Calculated properties

rev-vdW-DF2 run on Si(001)-2×1 with adsorbed H on all spectator sites, band of the antisymmetric Si-H stretch of SiH3 bonded to Ge (2 modes per cell) at the reacting site after the step SiH3CH3(g) → SiH3* + CH3* (at neighbouring atoms of two dimers in one row (bare Ge and bare Ge)), lateral cell size 2.4 nm² (remark: the product may have lower forms) finished: intensity-weighted harmonic frequency ΣI_iω_i/ΣI_i = 2146 1/cm
r²SCAN+rVV10 run on (101) surface of α-cristobalite SiO₂ with 4.9 Q³ silanols/nm², band of the bend of OH bonded to Si (mixed with the motion of the slab's own bonds; the 2nd highest in wavenumber of 3 such; one mode per cell) at the reacting site before the step Hf-O-H* + ZrCl4 → Hf-O-ZrCl3* + HCl (earlier: HfCl4 binds at O-H and loses Cl as HCl, then H2O replaces the grafted group's Cl with OH, releasing HCl (three times)), lateral cell size 1.6 nm² (remark: such values missed their lab check in r2SCAN+rVV10) finished: harmonic normal-mode frequency = 986 1/cm